Simulation summary

Task: estimate the r2SCAN+rVV10 result for a cluster of 4 ruthenium atoms on hydroxylated monoclinic HfO<sub>2</sub>(-111) with terminal and bridging OH densities of 2.3 and 2.3 per nm² (lowest in energy among the heaped or upright isomers).
Answer: d<sub>min</sub>(Ru-Ru) in the cluster 2.32 Å, shortest distance to a surface O atom 2.10 Å, Bader net charge on the supported cluster (positive = electron-deficient) 0.23 e, m<sub>s</sub> of the cluster (Hirshfeld, net) 5.9 μ_B and adhesion energy relative to the free cluster frozen in its supported geometry (positive = bound) 5.17 eV

Task: estimate the rev-vdW-DF2 result for CH<sub>3</sub>OH adsorbed on Rh(111) with an F precoverage of 11.9 nm⁻² (1.01 nm² surface supercell).
Answer: d(O_ads–Rh_surf), shortest 2.06 Å, maximum C-H bond length within the adsorbate 1.10 Å, C-O bond length of the adsorbed species 1.45 Å and O-H bond length of the adsorbed species 1.01 Å